First-principles data

Calculations on the (010) face of lambda-tantalum pentoxide (Pbam) (on: cation) with DFT-r2SCAN yield an adsorption energy of H2O on a metal or metalloid ion of -1.09 eV, an adsorption energy of NH3 on a metal or metalloid ion of -1.30 eV and an adsorption energy of H2O on a metal or metalloid ion less that of NH3 of 0.21 eV.

With r²SCAN+rVV10, we obtain for zinc (R3̄m) a bulk modulus of 82 GPa. In experiments on Zn (hcp, P63/mmc), the bulk modulus is 69.4 GPa (polycrystal, 293 K).

Calculations on SrCaTi₂O₆ (Pmn2₁) with DFT-HSE06 yield a volume of 11.5 Å³/atom.

With HSE06 without dispersion (on r²SCAN+D4's structures), we obtain for Te₃SO₁₂ (P1̄) (scheme: MBD, parts: layers) an exfoliation energy in HSE06 without a dispersion term of -3.5 meV/Å².

Calculations on the (110) face of Ba₄NbBi₄ (P4₂/nmc) with r²SCAN+rVV10 yield an ionization energy of 2.67 eV.

Calculations on AlSi₁₀C₁₂P (P3) with DFT-HSE06 yield a theoretical band gap of 3.10 eV.

Calculations on Ta4C3 (R3m) with DFT-r2SCAN yield a net moment of 0.00 μB/atom.

With DFT-r2SCAN, we obtain for NiHf₁₁O₂₄ (P1̄) a volume of 11.4 Å³/atom.